Simulation summary

amorphous InGaZnO_x (In/Ga/Zn molar ratio 2/1/3), O atom (bonded to 2 In and 1 Zn at 1.88 to 2.09 Å), quenched structure 4, no defects by r2SCAN (remark: such values missed their lab check; a learned potential made the glass) -> quadrupole coupling C_Q of ¹⁷O 5.37 MHz, field-gradient asymmetry η 0.53
amorphous InGaZnO_x (In/Ga/Zn molar ratio 4/1/1), O atom (bonded to 3 In; 3.95 Å from the defect) at an O vacancy with one H 4.0 Å away (charge -1; as H on metal; the missing O was bonded to 4 In; the metals nearest to the vacant site are In at 1.7 Å, In at 1.9 Å, In at 2.0 Å, Zn at 3.7 Å and Ga at 3.8 Å) by HSE06 on r²SCAN geometries (remark: such values missed their lab check; a learned potential made the glass; metals trap two of the electrons, and in HSE06 such forms are almost never as stable as charge +1) -> quadrupole coupling C_Q of ¹⁷O 4.88 MHz
amorphous gallium-zinc oxide (1:1 Ga:Zn), O atom (bonded to 1 Ga and 2 Zn at 1.81 to 1.98 Å) (the higher in coupling of 2 such), quenched structure 5, no defects by r2SCAN (remark: such values missed their lab check; a learned potential made the glass) -> quadrupole coupling C_Q of ¹⁷O 5.26 MHz, field-gradient asymmetry η 0.13
amorphous gallium-zinc oxide (1:2 Ga:Zn), O atom (bonded to 4 Zn at 1.91 to 2.05 Å), quenched structure 3, no defects by HSE06 on r²SCAN geometries (remark: such values missed their lab check; a learned potential made the glass) -> quadrupole coupling C_Q of ¹⁷O -1.78 MHz
amorphous indium-zinc oxide (2:1 In:Zn), O atom (bonded to 3 In and 1 Zn; 3.21 Å from the defect) at an O vacancy holding one H (charge -1; as H on metal; the missing O was bonded to 2 In and 2 Zn; nearest metals Zn at 2.1 Å, Zn at 2.2 Å, In at 2.5 Å, In at 2.5 Å and In at 3.2 Å) by LAK on r²SCAN geometries (remark: such values missed their lab check; a learned potential made the glass; the structure isn't a minimum in HSE06; it may ionize in a larger cell; metals trap two of the electrons, and in HSE06 such forms are almost never as stable as charge +1; includes a lasting rearrangement of the glass) -> quadrupole coupling C_Q of ¹⁷O 2.36 MHz
amorphous Ga2O3, O atom (bonded to 3 Ga at 1.83 to 2.02 Å), defect-free, quenched sample 6 by HSE06 on r²SCAN geometries (remark: such values missed their lab check; a learned potential made the glass) -> quadrupole coupling C_Q of ¹⁷O 5.70 MHz
amorphous gallium-zinc oxide (5:1 Ga:Zn), O atom (bonded to 3 Ga; 2.49 Å from the defect) at interstitial H (charge -1; as a hydroxyl; nearest metals Zn at 2.5 Å, Ga at 2.5 Å, Ga at 2.5 Å, Ga at 2.6 Å and Ga at 2.8 Å) by HSE06 on r²SCAN geometries (remark: such values missed their lab check; a learned potential made the glass; metals trap two of the electrons; includes a lasting rearrangement of the glass) -> quadrupole coupling C_Q of ¹⁷O 3.89 MHz
amorphous indium-zinc oxide (1:5 In:Zn), O atom (bonded to 1 In and 3 Zn; 3.26 Å from the defect) at an O vacancy (charge 0; the missing O was bonded to 4 Zn; nearest metals Zn at 1.6 Å, Zn at 1.7 Å, Zn at 1.8 Å, Zn at 2.5 Å and In at 3.0 Å) by LAK on r²SCAN geometries (remark: such values missed their lab check; a learned potential made the glass; it may ionize in a larger cell; the sign means little, as η is near 1) -> quadrupole coupling C_Q of ¹⁷O 2.03 MHz
amorphous In-Ga-Zn oxide (In:Ga:Zn = 3:1:1), O atom (bonded to 1 In and 2 Ga at 1.85 to 2.21 Å), defect-free, quenched sample 6 by HSE06 on r²SCAN geometries (remark: such values missed their lab check; a learned potential made the glass) -> quadrupole coupling C_Q of ¹⁷O 3.49 MHz
amorphous In-Ga oxide (In:Ga = 1:5), O atom (bonded to 3 Ga; 3.93 Å from the defect) at interstitial H (charge -1; as H on metal; nearest metals Ga at 1.6 Å, Ga at 1.9 Å, Ga at 2.6 Å, Ga at 2.9 Å and Ga at 3.0 Å) by HSE06 on r²SCAN geometries (remark: such values missed their lab check; a learned potential made the glass; usually not the lowest form at this charge) -> quadrupole coupling C_Q of ¹⁷O 5.87 MHz
amorphous InGaZnO_x (In/Ga/Zn molar ratio 1/4/1), O atom (bonded to 1 In, 2 Ga and 1 Zn at 1.89 to 2.27 Å), quenched structure 5, no defects by HSE06 on r²SCAN geometries (remark: such values missed their lab check; a learned potential made the glass) -> quadrupole coupling C_Q of ¹⁷O -1.74 MHz
amorphous indium-gallium oxide (3:1 In:Ga), O atom (bonded to 1 In and 2 Ga at 1.82 to 2.14 Å), quenched structure 7, no defects by HSE06 on r²SCAN geometries (remark: such values missed their lab check; a learned potential made the glass) -> quadrupole coupling C_Q of ¹⁷O 4.98 MHz